Calculated properties

Compound	Space group	System	expt.	Theory	Result
orthorhombic CaTa2O6	Pnma, no. 62	-	CaTa2O6 (phase not stated): band gap 4.0 eV	HSE	calculated Eg 5.2 eV
cubic GdRhTe	F-43m, no. 216	-	-	r²SCAN	formation energy -1.2 eV per atom
tetragonal TaGa2	I4_1/amd, no. 141	(118)-oriented surface	-	r²SCAN	surface energy σ 1.2 J m-2
tetragonal ordered Cd0.5Zn0.5Te	I-42d, no. 122	-	-	DD-r²SCANH with spin-orbit coupling	DD-r2SCANH minimum direct gap minus fundamental gap 0.00 eV
B-Ta2O5	C2/c, no. 15	-	Ta2O5 (phase not stated): density 7.8 g/cm³; Ta2O5 (rhombic): cohesive energy 7.1745 eV per atom (0 K)	r²SCAN	volumetric mass density 8.75 g cm⁻³; energy above the lowest-energy combination of other phases -112 meV/atom; atomisation energy per atom 7.39 eV per atom
monoclinic Ga2S3	Cc	-	density 3.7 g/cm³ (monoclinic, 298 K), cohesive energy 3.92 eV per atom (heats of formation)	r²SCAN	volumetric mass density 3.56 g cm⁻³; energy above the lowest-energy combination of other phases -32 meV/atom; atomisation energy per atom 3.72 eV per atom
triclinic IrSbSe4	P-1, no. 2	-	-	r²SCAN+rVV10	net spin moment 0.0 μ_B/atom
β-NaAlO2	-	-	-	r²SCAN+rVV10	a-axis lattice thermal conductivity at 300 K (r2SCAN, phonon BTE) 7.75 W m⁻¹ K⁻¹; r2SCAN lattice thermal conductivity κL in the b direction at 300 K from the phonon Boltzmann equation 11.38 W m⁻¹ K⁻¹; κph ∥ c (300 K, BTE, r2SCAN) 8.99 W m⁻¹ K⁻¹; MFP below which phonons contribute 50% of κ_lat at 300 K (r²SCAN, BTE) 60.0 nm; mean κ_lat at 300 K with no phonon–isotope scattering (r2SCAN phonon BTE) 9.39 W m⁻¹ K⁻¹; 4ph scattering rate Γ_4ph normalised by the total rate for heat-carrying modes at 300 K (BTE with r2SCAN force constants) 7.8 %